DFT results

At the HSE level, a pair made of Al at a substitutional site and a Si vacancy in c-Si (charge -2, spin 1/2, about C2h symmetry, nucleus: Si with 3 Si at 2.35 to 2.41 Å and 1 Al at 2.70 Å, 3.62 Å from the atom with the most spin, mean of 2 alike) (remark: rough, as it's sensitive to the k-mesh; the isotropic part lacks core polarization) shows a smallest-magnitude principal value of the ²⁹Si hyperfine tensor of 22.0 MHz, a ²⁹Si principal hyperfine coupling constant (intermediate in magnitude) of 22.4 MHz and a ²⁹Si A-tensor eigenvalue of greatest magnitude of 23.7 MHz.